Simulation summary

When monoclinic BaSrZnTeO6 in Cm is calculated with BLYP (remark: doubtful: it includes the strain energy of another functional's geometry), the E_mix (ref. Sr2ZnTeO6 and Ba2ZnTeO6, both C2/m) is 14.24 meV per atom.